Computed values

* titanium (Ti) (space group #194), unsupported (10-11) film with a thickness of 0.67 nm, made, slab of 6 atomic layers cleaved to leave Ti 0.37 Å above the underlying plane on each face: RPBE on rescaled r2SCAN geometries (remark: functionals differ widely on its moments) N(EF) 1.70 states/(eV atom)
* threefold-coordinated Ge atom with one dangling bond and three Ge neighbours, near the interface between GeO2 and Ge(001), 0.9 Å into the Ge from interface 1, total charge 0, reaction: Ge-H + NH3 → Ge-NH2 + H2: r2SCAN (remark: one path at one site in one model; a route with other bond changes is lower; an end point may not be fully relaxed; not checked against measurements) energy barrier from the initial state to the transition state 1.84 eV, reverse reaction barrier 1.61 eV